Within GGA-PBEsol, Co2PtPdCuSi (space group Pmm2, No. 25) (1:1 superlattice) is found to have an average distance from Cu to its 8 nearest neighbors of 2.414 Å.